Computed values

HfTi2IrSi4 (Pm), +3% biaxial strain in the (001) plane, other dimensions held by DFT (PBE) -> DOS within ~0.2 eV of EF 0.520 states/eV per atom
FeS, sheet by optB88-vdW -> DOS within ~0.2 eV of EF 0.541 states/eV per atom